Calculated properties

RuNiGe4 (R-3m)
functional: PBEsol
ρ: 7.821 g/cc
⟨d_NN⟩: 2.467 Å
lattice parameter a: 4.057 Å
cell parameter along the c axis: 20.12 Å
average nearest-neighbor distance at the 10-coordinate Ge site: 2.727 Å

cubic MnNi2Al (#225), under uniaxial strain of +3% in the [001] direction, other dimensions fixed
functional: PBEsol
density of electronic states g(E) within roughly 0.2 eV on either side of the Fermi level: 0.676 states/eV per atom
average Fermi velocity: 4.311 10⁵ m/s
spin polarisation of the electronic states near the Fermi level: -34.08 %
maximum atom-resolved spin moment: 3.256 μB
strain-induced change in total energy: 5.525 meV/atom
uniaxial normal stress (compression negative): 5.025 GPa

rhombohedral Bi5Sb3 (#160), uniaxial strain ε = -0.8% along [11-20]
functional: PBE
strain-induced change in total energy: 0.349 meV/atom
uniaxial normal stress (compression negative): -0.427 GPa

orthorhombic Rb2MnTe2 (#72), external pressure of 2 GPa
functional: PBEsol
maximum first-shell Te–neighbour separation r_max: 2.685 Å
relative volume change: -8.478 %

rhombohedral LuInGa2O6 (#146), +1.6% (0001) biaxial strain
functional: PBEsol
remark: doubtful
hole conductivity effective mass (directional harmonic mean): 2.165 m₀

rhombohedral YScO3 (#167)
functional: WC
volume: 12 Å^3/atom

tetragonal ScBiAl2O6 (#121), external pressure of 10 GPa
functional: PBE
calculated direct band gap: 2.867 eV

rhombohedral IrV2RuO6 (#146)
functional: r2SCAN
total magnetic moment per atom: 0.3 μB per atom

MgCdSn2O4 (P4mm)
functional: r2SCAN+rVV10
ΔH_f: -1.6 eV per atom

trigonal PdPtSe2 (#164)
functional: MACE-MPA-0 (machine-learned potential)
remark: without LO-TO splitting
highest optical phonon frequency at Γ: 153 cm-1

InAsS4, free-standing 2D crystal, biaxially strained in plane by +4%
functional: PBE
⟨d_NN⟩: 2.482 Å
thickness d from the bottommost to the topmost atom: 2.837 Å
smallest first-neighbour distance of arsenic: 2.413 Å
maximum first-shell As–neighbour separation r_max: 2.508 Å

monoclinic LaAg2AlO4 (#12), external pressure of 10 GPa
functional: PBEsol
lattice parameter a: 12.01 Å
b: 3.125 Å
cell parameter along the c axis: 5.800 Å
ρ: 6.827 g/cc
⟨d_NN⟩: 1.978 Å
average nearest-neighbor distance at the 2-coordinate Ag site: 2.000 Å

KLaNbRuO6 (F-43m), +3% uniaxial strain along [111]
functional: PBEsol
remark: doubtful
spin polarisation of the electronic states near the Fermi level: -51.30 %

Ni
functional: PBEsol
remark: doubtful
ρ: 9.351 g/cc
⟨d_NN⟩: 2.452 Å
average nearest-neighbor distance at the 12-coordinate Ni site: 2.452 Å
observed: density = 8.9 g/cm³ (fibre)

trigonal PbSi4C5 (#156)
functional: PBEsol
volume: 12 Å^3/atom

CrNiBr6, sheet
functional: HSE06
maximum atom-resolved spin moment: 3.039 μB

MgZrH6 (R-3m)
functional: r2SCAN
remark: doubtful: it includes the strain energy of another functional's geometry
ΔH_f: -0.2 eV per atom

cubic AlN (#216)
functional: r2SCAN
average electronic part of the relative permittivity: 4.254
mean long-wavelength refractive index: 2.063
Δn (n_e − n_o): 0.000
observed: electronic permittivity = 4.2 (zinc blende); AlN (P63mc): refractive index = 2.2

Li2CoRhO4 (C2/m)
functional: PBE
remark: doubtful
electron effective mass m*: 1.65 m₀

monoclinic CrSe2O6 (#14)
functional: PET-OMat-S (machine-learned potential)
arithmetic mean of the Voigt and Reuss shear moduli: 20.85 GPa
Young's modulus E in the Hill approximation: 50.84 GPa
polycrystalline Poisson's ratio ν (Hill average): 0.219
longitudinal sound speed in the polycrystalline material: 3.960 km/s
v_t (polycrystal): 2.375 km/s
Θ_D (elastic): 315.3 K

tetragonal TiMoRh3Co3 (#99), +0.8% (001) biaxial strain
functional: PBE
density of electronic states g(E) within roughly 0.2 eV on either side of the Fermi level: 0.835 states/eV per atom

CdSnZnO3 (Pmm2)
functional: HSE06@PBE
calculated bandgap energy: 1.1 eV

BaMnPb2 (I4/mmm)
functional: PBEsol
density of electronic states g(E) within roughly 0.2 eV on either side of the Fermi level: 0.754 states/eV per atom
maximum atom-resolved spin moment: 3.584 μB

KMgP (P4/nmm), -1.5% biaxial strain in the (110) plane
functional: GW (G0W0@PBE)
calculated bandgap energy: 2.9 eV